compound; system; method; d(Si–O) for the bond to the leaving group [Å]
first intermediate in the aqueous cleavage of the Si-O bond of Si(OSiH3)(OH)2-OSiH3 (a cluster model of SiO2) by water; "4 further explicit waters, in pure water, associative path; at this point: adduct"; B3LYP-D4/C-PCM; 1.726